GGA-PBEsol predicts that Nb2OsNiSn2 [I-42d] has a VRH shear modulus G of 74.13 GPa, a Young's modulus (Voigt–Reuss–Hill average) of 194.2 GPa, an elastic stiffness c11 of 273.0 GPa, an elastic stiffness c12 of 121.4 GPa and an elastic stiffness c13 of 118.4 GPa. PET-OMat-S (machine-learned potential) predicts that HfZrCu [P4/mmm] has a VRH shear modulus G of 48.21 GPa, a Young's modulus (Voigt–Reuss–Hill average) of 125.9 GPa, an elastic stiffness c11 of 172.6 GPa, an elastic stiffness c12 of 64.41 GPa, an elastic stiffness c13 of 87.26 GPa and an elastic stiffness c33 of 150.7 GPa. GGA-PBEsol gives double perovskite Ba2MgTeO6 a VRH shear modulus G of 80.02 GPa, a Young's modulus (Voigt–Reuss–Hill average) of 197.9 GPa, an elastic stiffness c11 of 206.3 GPa, an elastic stiffness c12 of 84.81 GPa, an elastic stiffness c44 of 96.24 GPa and a Poisson's ratio (Hill) of 0.237. MACE-MPA-0 (machine-learned potential) predicts that Hf3PtS7Te [R3m] has a VRH shear modulus G of 21.43 GPa, a Young's modulus (Voigt–Reuss–Hill average) of 55.40 GPa, an elastic stiffness c11 of 72.59 GPa, an elastic stiffness c12 of 27.45 GPa, an elastic stiffness c13 of 31.11 GPa and an elastic stiffness c33 of 76.88 GPa. PET-OMat-S (machine-learned potential) predicts that Mg2PtRhCu4 [I4/mmm] has a VRH shear modulus G of 55.02 GPa, a Young's modulus (Voigt–Reuss–Hill average) of 144.0 GPa, a highest zone-center phonon frequency of the computed cell of 320.4 1/cm, an alloy formation enthalpy from the P4/mmm parent compounds MgRhCu2 and MgPtCu2 of 2.053 meV/atom, a Poisson's ratio (Hill) of 0.308 and a vL (polycrystal) of 4.685 km/s. DFT-LDA predicts that TeAsF [P3m1] has a VRH shear modulus G of 20.93 GPa, a Young's modulus (Voigt–Reuss–Hill average) of 54.94 GPa, an elastic stiffness c11 of 120.2 GPa, an elastic stiffness c12 of 46.60 GPa and an elastic stiffness c13 of 39.49 GPa. GGA-PBEsol predicts that Sr4Se2BrCl3 [Cm] has a VRH shear modulus G of 10.50 GPa, a Young's modulus (Voigt–Reuss–Hill average) of 26.68 GPa, a Poisson's ratio (Hill) of 0.270, a vL (polycrystal) of 2.956 km/s and a polycrystalline shear wave velocity of 1.660 km/s. PET-OMAD-S (machine-learned potential) gives VMo4 [R-3m] a VRH shear modulus G of 86.33 GPa, a Young's modulus (Voigt–Reuss–Hill average) of 231.7 GPa, an elastic stiffness c11 of 353.5 GPa, an elastic stiffness c12 of 180.9 GPa, an elastic stiffness c13 of 199.8 GPa and an elastic stiffness c33 of 332.1 GPa. PET-OMat-S (machine-learned potential) gives Hf4ZrRh [P4/mmm] a VRH shear modulus G of 44.20 GPa, a Young's modulus (Voigt–Reuss–Hill average) of 116.6 GPa, an elastic stiffness c11 of 172.0 GPa, an elastic stiffness c12 of 74.77 GPa, an elastic stiffness c13 of 87.67 GPa and an elastic stiffness c33 of 129.7 GPa. PET-OMat-S (machine-learned potential) gives Al4BAs3Sb2 [Cm] a VRH shear modulus G of 39.65 GPa, a Young's modulus (Voigt–Reuss–Hill average) of 99.04 GPa, a Poisson's ratio (Hill) of 0.249, an empirical Vickers hardness estimate of 5.988 GPa, a vL (polycrystal) of 5.374 km/s and a polycrystalline shear wave velocity of 3.108 km/s. PET-MAD-S 1.6 (machine-learned potential) gives ZrTi2Ru3 [P4/mmm] a VRH shear modulus G of 75.91 GPa, a Young's modulus (Voigt–Reuss–Hill average) of 193.9 GPa, an elastic stiffness c11 of 316.2 GPa, an elastic stiffness c12 of 53.61 GPa, an elastic stiffness c13 of 67.70 GPa and an elastic stiffness c33 of 296.6 GPa. DFT-LDA predicts that ZnIn2SnSb4 [I-42m] has a VRH shear modulus G of 24.44 GPa, a Young's modulus (Voigt–Reuss–Hill average) of 62.78 GPa, an elastic stiffness c11 of 70.37 GPa, an elastic stiffness c12 of 37.44 GPa, an elastic stiffness c13 of 37.30 GPa and an elastic stiffness c33 of 71.45 GPa.